{"compound": "elementary step CCHCH2CHCCHCO* + * → CHCCHCH2CHC* + CO* on Pt(111)", "method": "rev-vdW-DF2", "C-C distance in the transition state (breaking bond) [Å]": 2.23, "magnitude of the transition state's imaginary frequency (rigid slab) [cm-1]": 456, "net Bader charge on the adsorbate in the transition state [e]": -0.28, "zero-point correction to the forward barrier [eV]": -0.09}
{"compound": "hexagonal La2O3", "space_group": "P-3m1", "system": "Ni on La's site, charge -2, spin 1/2, about C1 symmetry, nucleus: La with 7 O at 2.37 to 2.75 Å, 4.63 Å from the atom with the most spin", "method": "HSE06", "remark": "hardly checked against measurements for such a metal; the isotropic part lacks core polarization", "principal ¹³⁹La hyperfine value (smallest in size) [MHz]": 11.3, "principal ¹³⁹La hyperfine value (middle in size) [MHz]": 11.4, "principal ¹³⁹La hyperfine value (largest in size) [MHz]": 17.0}
{"compound": "amorphous Ga-Zn oxide (Ga:Zn = 1:2)", "system": "O atom (bonded to 1 Ga and 2 Zn; 3.56 Å from the defect) at interstitial H (charge -1; as H on metal; nearest metals Zn at 1.7 Å, Ga at 1.7 Å, Ga at 2.7 Å, Zn at 2.8 Å and Zn at 3.1 Å)", "method": "r²SCAN", "remark": "such values missed their lab check; a learned potential made the glass; usually not the lowest form at this charge", "quadrupole coupling C_Q of ¹⁷O [MHz]": 5.06, "field-gradient asymmetry η": 0.79}
{"compound": "SiO2 on Si0.5Ge0.5(001) strained to Si", "system": "Si dangling bond (backed by two Si and one Ge, a centre of the Pb family) near the interface, 0.9 Å into the Si0.5Ge0.5 from interface 1, total charge 0, reaction: Si• + HCl → Si-Cl + H", "method": "RPBE + transition-state theory with a kT/h prefactor", "remark": "one path at one site in one model; a route with other bond changes is lower; the released atom ends up bonded, not free; the products have a lower arrangement; not checked against measurements", "log10 of the zero-point-corrected reverse rate per second (at 125 °C)": 2.8, "log10 of the zero-point-corrected reverse rate per second (at 400 °C)": 7.1}
{"compound": "solid V(C13H19)2 (C13H19 has SMILES C=C(C)[CH-]C1=CCC2CC1C2(C)C)", "system": "molecular crystal, space group P212121, 8 formula units per primitive cell", "method": "rev-vdW-DF2", "density [g/cm³]": 1.242, "shortest lattice constant [Å]": 12.014, "middle lattice constant [Å]": 14.930, "longest lattice constant [Å]": 23.949}
{"compound": "HfSi2", "space_group": "Cmcm", "system": "suspended (010)-oriented film, 3.89 nm in thickness,, 26 atomic layers, both faces Si-terminated and cut 2.10 Å above the next Hf layer", "method": "PBEsol on rescaled r²SCAN geometries", "remark": "this method missed its lab check on elements' work functions", "work function [eV]": 5.27}
{"compound": "amorphous In-Ga-Zn oxide (In:Ga:Zn = 3:2:1)", "system": "In atom (bonded to 6 O; to 5 O without the defect; 3.88 Å from the defect) at an O vacancy (charge 0; the missing O was bonded to 2 In and 1 Ga; nearest metals In at 1.5 Å, In at 1.8 Å, Ga at 2.2 Å, In at 3.6 Å and Ga at 3.7 Å)", "method": "HSE06 on r²SCAN geometries", "remark": "such values missed their lab check, which had only other elements; a learned potential made the glass; the structure isn't a minimum in HSE06", "quadrupole coupling C_Q of ¹¹⁵In [MHz]": 248}
{"compound": "α-cristobalite SiO2(101) surface with 4.9 single silanol groups per nm²", "system": "band of the Hf-O stretch of OH bonded to Hf (the 3rd highest in wavenumber of 3 such; 2 modes per cell) at the reacting site after the step O-HfCl(OH)2* + H2O → O-Hf(OH)3* + HCl (earlier: HfCl4 binds at O-H and loses Cl as HCl, then H2O replaces the grafted group's Cl with OH, releasing HCl (twice)), 1.6 nm² cell", "method": "PBEsol", "remark": "not checked against measurements; the product may have lower forms; less sure, as it couples to atoms that were held", "infrared intensity (per cell, field normal to the surface) [km/mol]": 14}
{"compound": "reaction of gaseous Nb(CH3)3Cl2 with 9/4 SiH3CH3(g) to give solid NbSi2, 1/4 SiCl2(g), 21/4 CH4(g) and 3/2 HCl(g)", "method": "r²SCAN+rVV10//rev-vdW-DF2", "remark": "this method missed its lab check, putting depositions too far uphill", "electronic reaction energy [eV]": -3.74, "reaction free energy with each gas at 1 bar (200 °C) [eV]": -5.21, "reaction free energy with each gas at 1 bar (300 °C) [eV]": -5.56, "reaction free energy with each gas at 1 bar (400 °C) [eV]": -5.91}
{"compound": "bare Ta(110)", "system": "band of the bend of CH bonded to two C and Ru (mixed with the C-C stretch of CH bonded to two C and Ru; the 4th highest in wavenumber of 6 such; 2 modes per cell) at the reacting site after the step RuCp2 → Ru(C5H5)* + C5H5*, 1.2 nm² cell", "method": "PBEsol", "remark": "not checked against measurements; the product may have lower forms", "infrared intensity (per cell, field normal to the surface) [km/mol]": 0.0}
{"compound": "W(110), with half a layer of O in threefold hollows (2×1)", "system": "band of the Hf-Cl stretch of Cl bonded to Hf and W (mixed with the W-O stretch of O bonded to Hf and two W; one mode per cell) at the reacting site after the step HfCl4 → HfCl3* + Cl*, 1.1 nm² cell", "method": "PBEsol", "remark": "the product may have lower forms", "mean length of the stretching bonds [Å]": 2.430}
{"compound": "amorphous In-Zn oxide (In:Zn = 1:1)", "system": "In atom (bonded to 6 O; 2.49 Å from the defect) at interstitial H (charge -1; as a hydroxyl; nearest metals In at 2.5 Å, In at 2.7 Å, In at 2.8 Å, In at 2.8 Å and In at 3.1 Å)", "method": "LAK on r²SCAN geometries", "remark": "such values missed their lab check, which had only other elements; a learned potential made the glass; it may ionize in a larger cell; metals trap two of the electrons, and in HSE06 such forms are almost never as stable as charge +1", "quadrupole coupling C_Q of ¹¹⁵In [MHz]": 187}
{"compound": "elementary step (CH3)2NNH2* → CH3N(CH2)NH2* + H* on O-covered Mo(110) with 10.7 preadsorbed O atoms per nm²", "system": "1.12 nm² cell", "method": "harmonic transition-state theory on r²SCAN+rVV10//rev-vdW-DF2", "remark": "the same calculation in rev-vdW-DF2 missed its lab check on clean surfaces' barriers; the layer has a lower arrangement that the search missed; the barrier may be too high, as the path starts above the reactants' lowest state; the layer rearranges into a higher form than its reference, and a lower one may exist; any barrier to entering the layer is left out; may be too fast, as any rise to the separated fragments isn't counted", "log10 of the reaction probability per collision from the gas (300 °C, if the layer doesn't block it)": -1.0}
{"compound": "HfO2", "space_group": "Pca21", "system": "Y on Hf's site next to Zr on Hf's site, charge 0, spin 1/2, about C1 symmetry, nucleus: O with 3 Hf at 2.05 to 2.15 Å, 2.7 Å from the atom with the most spin", "method": "PBEsol on HSE06 geometries", "remark": "the electron may be partly the host's own", "isotropic ¹⁷O hyperfine coupling a [MHz]": -4.11, "axial ¹⁷O hyperfine coupling b (A∥ = a + 2b) [MHz]": -10.5, "quadrupole coupling eQVzz/h of ¹⁷O [MHz]": 0.85, "net spin on the atom (in its Voronoi cell) [electrons]": 0.066}
{"compound": "saddle point for the gas-phase Sn(CH3)2(OH)2 + H2O → Sn(CH3)(OH)3 + CH4 protonolysis reaction", "system": "singlet path", "method": "ωB97X-D3(BJ)", "Sn-C distance (breaking bond) [Å]": 2.42, "Sn-C Mayer bond order (breaking bond)": 0.56, "H-O distance (breaking bond) [Å]": 1.27, "H-O Mayer bond order (breaking bond)": 0.41, "Sn-O distance (forming bond) [Å]": 2.15, "Sn-O Mayer bond order (forming bond)": 0.56}
{"compound": "wurtzite AlN", "system": "complex formed by a Ti-on-Al substitution and a C-on-N substitution (TiAl–CN), charge -1, spin 1/2, about Cs symmetry, nucleus: Al with 1 C at 1.89 Å and 3 N at 1.90 to 1.91 Å, 3.14 Å from the atom with the most spin, mean of 2 alike", "method": "r²SCAN on HSE06 geometries", "remark": "the isotropic part lacks core polarization", "isotropic ²⁷Al hyperfine coupling a [MHz]": 7.42, "axial ²⁷Al hyperfine coupling b (A∥ = a + 2b) [MHz]": 1.06}
{"compound": "3C-SiC", "space_group": "F-43m", "system": "C on Si's site next to O on C's site, 3C polytype, charge +1, spin 1/2, about C3v symmetry, nucleus: C with 3 C at 1.56 Å, part of the defect and with the most spin", "method": "r²SCAN on HSE06 geometries", "remark": "in a test radical the isotropic part was over 25% off the all-electron value", "isotropic ¹³C hyperfine coupling a [MHz]": 120, "axial ¹³C hyperfine coupling b (A∥ = a + 2b) [MHz]": 48.0}
{"compound": "unsupported (001) nanosheet comprising 6 cationic layers of antipolar Pbca-Hf0.5Zr0.5O2", "system": "indexed on a 10.0 × 5.2 × 5.1 Å cell, Hf and Zr in alternate planes, bare, doped with 2 Y for Hf and 1 O vacancy per 53 Å² cell, dopants in the second cation layer", "method": "PBEsol on r²SCAN+rVV10 geometries", "remark": "the same calculation in r2SCAN+rVV10 missed its lab check; includes a lasting rearrangement of the host; includes a rearrangement of a face with the dopants in the middle", "segregation energy from the film's middle (negative if favorable) [eV per Y]": -0.542}
{"compound": "a-InGaZnO4 at a low density of 5.24 g/cm³", "system": "O atom (of those within 4 Å) whose 1s level changes most at an O vacancy (charge +2)", "method": "r²SCAN with half a core hole", "remark": "such values missed their lab check; a learned potential made the glass; some sites aren't minima in HSE06; most sites include a lasting rearrangement of the glass", "centroid of the O K-edge absorption (over 528 to 548 eV, with 1 eV broadening, calibrated to ZnO's measured peak, mean over the 3 sites where it's bonded to 2 In and 2 Zn) [eV]": 538.53, "centroid of the O K-edge absorption (over 528 to 548 eV, with 1 eV broadening, calibrated to ZnO's measured peak, mean over the 5 sites where it's bonded to 1 In, 1 Ga and 1 Zn) [eV]": 538.66, "shift of the onset of the O K-edge absorption (relative to the same atom without the defect, mean over 35 sites) [eV]": -0.30, "shift of the onset of the O K-edge absorption (relative to the same atom without the defect, lowest of 35 sites) [eV]": -1.72, "shift of the onset of the O K-edge absorption (relative to the same atom without the defect, highest of 35 sites) [eV]": 0.77, "scatter (1σ) of the shift of the onset of the O K-edge absorption (over 35 sites) [eV]": 0.59}
{"compound": "adsorbed Co(CO)3(NO) splitting into adsorbed Co(CO)3 and adsorbed NO on the Si-terminated (111) facet of CoSi2, precovered with 2.7 N(CH3)2 nm⁻²", "system": "1.12 nm² cell", "method": "rev-vdW-DF2", "remark": "DFT didn't follow the whole path", "Co-N distance in the transition state (breaking bond) [Å]": 1.83, "magnitude of the transition state's imaginary frequency (rigid slab) [cm-1]": 74, "net Bader charge on the adsorbate in the transition state [e]": -1.73, "zero-point correction to the forward barrier [eV]": -0.05}
{"compound": "p(2×2)-O/Ir(111) (0.25 ML, fcc hollow)", "system": "surface O atom (bonded to Ir, and to Nb of the adsorbate; 0.7 Å above the adsorbate-free surface's top heavy atom) beside intact adsorbed NbCl5, coverage 0.98 per nm²", "method": "RPBE ΔSCF on r²SCAN+rVV10 geometries", "remark": "its lab check passed, but had no case like this; partly dissociated, with a bond stretched by over 18%; at best metastable, as a reacted form is lower; a bond of the surface opens", "core-level O 1s binding energy (from the Fermi level, calibrated to one measured line) [eV]": 529.94}
{"compound": "amorphous Ga-Zn-O with Ga:Zn = 1:5", "system": "Ga atom (bonded to 4 O; 3.95 Å from the defect) at interstitial H (charge +1; as a hydroxyl; nearest metals Zn at 2.6 Å, Zn at 2.6 Å, Zn at 2.7 Å, Zn at 3.1 Å and Ga at 3.4 Å)", "method": "LAK on r²SCAN geometries", "remark": "such values missed their lab check; a learned potential made the glass; includes a lasting rearrangement of the glass; the sign means little, as η is near 1", "quadrupole coupling C_Q of ⁷¹Ga [MHz]": -14.6}
{"compound": "(Zn, Si) co-doped layered hexagonal AlN with 16.7% Zn and 16.7% Si on the cation sites, layers held flat", "system": "clamped to the wurtzite phase's (0001) plane at +3% biaxial strain, one quasi-random Al32Zn8Si8N48 cell", "method": "LDA", "remark": "not checked against measurements", "energy relative to the wurtzite film [meV per formula unit]": 288.0}
{"compound": "the reaction 2 MoH2Cp2(g) + 15/16 (CH3)2NNH2(g) → Mo2N(s) + 67/16 CpH(g) + 15/16 CH4(g) + 7/8 NH3(g)", "method": "RPBE//rev-vdW-DF2", "remark": "this method missed its lab check, putting depositions too far uphill", "electronic reaction energy [eV]": -2.32, "reaction free energy with each gas at 1 bar (200 °C) [eV]": -4.76, "reaction free energy with each gas at 1 bar (300 °C) [eV]": -5.27, "reaction free energy with each gas at 1 bar (400 °C) [eV]": -5.77}